Simulation summary

the 180° domain wall on (010) in polar orthorhombic (Pca21) HfO2, with the tetragonal pattern reversed and the polar layers shifted by half a cell, at +2% biaxial strain across the polar axis by LDA on r²SCAN+rVV10 geometries (remark: not checked against measurements; the path didn't fully converge) => Eb for whole-wall migration by one step, oxygen staying within its cation tetrahedron 328.8 mJ/m²
(110) 180° DW in the tetragonal phase of BaTiO3, at -1% biaxial strain perpendicular to the polar axis by LDA on r²SCAN+rVV10 geometries (remark: not checked against measurements; may not be converged with the cell's length) => activation energy per unit area for moving the entire domain wall one step 48.0 mJ/m²